First-principles data

Formula  System  Method  Remark  Result
TaBr* decomposition into Ta* and Br* on the Al-terminated (110) surface of Al3Ta precovered with 9.3 C atoms per nm²  surface cell area 1.4 nm²  harmonic transition-state theory on optB88-vdW//rev-vdW-DF2  the same calculation in rev-vdW-DF2 missed its lab check on clean surfaces' barriers; the surface itself rearranges; an adsorbed state may be short-lived; the layer has a lower arrangement that the search missed; the search may have missed a lower arrangement of the layer; may include a further rebuilding of the surface  log10 of the forward rate constant in s⁻¹ (200 °C) -2.5; log10 of the forward rate constant in s⁻¹ (300 °C) 0.1; log10 of the forward rate constant in s⁻¹ (400 °C) 1.9
dissociation of gaseous TaF5(AsH3) into TaF5 and AsH3  -  CCSD(T)//ωB97X-D3(BJ)  not checked against measurements  bond dissociation energy at 0 K 0.45 eV
bare Mo(110)  gain peak (mostly the umbrella of CH3 bonded to three Mo) in the infrared difference spectrum (after less before, reacting groups only, field normal to the surface, 20 cm-1 line width) of the step Pt(MeCp)Me3 → Pt(MeCp)Me2* + Me*, 1.1 nm² cell  r²SCAN+rVV10  not checked against measurements; other bonds also changed, which the equation doesn't show; the product may have lower forms  infrared intensity gained (per cell, as that of one line of the same height) 5.2 km/mol
reaction Al(dmap)I2* → AlI2* + dmap* on Al/Cu-terminated θ-CuAl2(101)  dmap: 1-dimethylamino-2-propoxide  rev-vdW-DF2  this method puts whole depositions too far uphill  reaction energy (each species adsorbed separately) 0.08 eV
ligand exchange reaction [Co(NH2OH)2(H2O)4]²⁺ + NH2OH → [Co(NH2OH)3(H2O)3]²⁺ + H2O in water  ligand, in any protonation state: hydroxylamine  ωB97M-V/SMD//B3LYP-D4 with no outer waters  this method missed its lab check; the method's mean absolute error on like measurements is 9.3 log units  log10 of the binding constant at 25 °C 1.8; standard Gibbs energy of reaction at 25 °C -10.4 kJ/mol
gaseous Ni(dmap)  name: (1-dimethylamino-2-propoxo)nickel  G0W0@ωB97X-D3(BJ)//ωB97X-D3(BJ)  not checked against measurements  binding energy of occupied level 13 (counted from the highest, with levels of like energy grouped) 10.7 eV; binding energy of occupied level 14 (counted from the highest, with levels of like energy grouped) 11.3 eV; binding energy of occupied level 15 (counted from the highest, with levels of like energy grouped) 12.0 eV; binding energy of occupied level 16 (counted from the highest, with levels of like energy grouped) 12.0 eV; binding energy of occupied level 17 (counted from the highest, with levels of like energy grouped) 12.3 eV; binding energy of occupied level 18 (counted from the highest, with levels of like energy grouped) 12.4 eV
gaseous VO(NH2)  name: amidooxovanadium  G0W0@ωB97X-D3(BJ)//ωB97X-D3(BJ)  not checked against measurements  binding energy of occupied level 1 (counted from the highest, with levels of like energy grouped) 8.0 eV; binding energy of occupied level 2 (counted from the highest, with levels of like energy grouped) 8.2 eV; binding energy of occupied level 3 (counted from the highest, with levels of like energy grouped) 9.4 eV; binding energy of occupied level 4 (counted from the highest, with levels of like energy grouped) 9.5 eV; binding energy of occupied level 5 (counted from the highest, with levels of like energy grouped) 11.1 eV; binding energy of occupied level 6 (counted from the highest, with levels of like energy grouped) 11.6 eV
hydroxylated m-HfO2(-111) with 2.3 terminal and 2.3 bridging OH groups per nm²  band of the skeletal bend at C bonded to Mo and O (mixed with the skeletal bend at Mo bonded to five C and O; the 3rd highest in wavenumber of 4 such; one mode per cell) at the reacting site after the step Mo(CO)6 → Mo(CO)5* + CO, cell area 1.3 nm²  r²SCAN+rVV10  the product may have lower forms  share of the named motion in the band 38 %